First-principles data

r2SCAN+rVV10 predicts that MoS3 (C2) has a density of 3.88 g/cm³, an energy above competing phases of 23 meV/atom and a cohesive energy of 4.53 eV/atom.
r2SCAN+rVV10 predicts that Y2Mn3P4 (P-3m1) has a density of 4.29 g/cm³, an energy above competing phases of 83 meV/atom, a cohesive energy of 4.78 eV/atom and a states at Fermi level of 0.03 per eV per atom.
DFT-r2SCAN gives tetragonal Nb₂O₃ (P4) a density of 6.38 g/cm³, a cohesive energy of 6.78 eV/atom and a states at Fermi level of 0.276 per eV per atom.
DFT-r2SCAN gives delta-HfN a density of 13.80 g/cm³, an energy above competing phases of 39 meV/atom, a cohesive energy of 7.45 eV/atom and a states at Fermi level of 0.30 per eV per atom. In experiments on HfN (Fm-3m), the density is 14 g/cm³ (theoretical density) and the cohesive energy is 8.03 eV per atom (NaCl type).
DFT-r2SCAN gives Zn3GeO5 (C2/m) a density of 6.17 g/cm³, an energy above competing phases of 92 meV/atom and a cohesive energy of 4.13 eV/atom.
r2SCAN+rVV10 predicts that trigonal PtMgSc₃P₅ (P3̄m1) has a density of 4.63 g/cm³, an energy above competing phases of 99 meV/atom, a cohesive energy of 5.08 eV/atom and a states at Fermi level of 0.17 per eV per atom.
DFT-r2SCAN gives monoclinic Cu₄Ru₂Si (Cm) a density of 9.47 g/cm³, an energy above competing phases of 51 meV/atom and a states at Fermi level of 0.34 per eV per atom.
r2SCAN+rVV10 gives monoclinic RhAuGe₂S₆ (Pc) a density of 5.06 g/cm³, an energy above competing phases of 38 meV/atom and a cohesive energy of 4.02 eV/atom.
DFT-r2SCAN predicts that orthorhombic In₂Si (Cmcm) has a density of 5.24 g/cm³, an energy above competing phases of 156 meV/atom, a cohesive energy of 3.00 eV/atom and a states at Fermi level of 0.41 per eV per atom.
DFT-r2SCAN gives triclinic Ga₂ZnSrS₅ (P1) a density of 3.57 g/cm³ and an energy above competing phases of 68 meV/atom.
r2SCAN+rVV10 predicts that tetragonal IrTh₃O₄H₅ (P4/mmm) (nonmagnetic calculation) has a density of 10.88 g/cm³, a cohesive energy of 6.03 eV/atom and a states at Fermi level of 0.059 per eV per atom.
DFT-r2SCAN gives rhombohedral Ti₇Cs₆Te₁₄ (R3̄) a density of 5.26 g/cm³, an energy above competing phases of 77 meV/atom, a cohesive energy of 3.55 eV/atom and a states at Fermi level of 0.29 per eV per atom.